Computed values

| formula | space group | theory | remark | result |
|---|---|---|---|---|
| MgHgTe10 | C2/m | optB88-vdW | - | computed band gap 0.00 eV |
| TiCrCN | Cm, No. 8 | GGA-PBE | doubtful: it includes the strain energy of another functional's geometry | formation energy -0.88 eV per atom |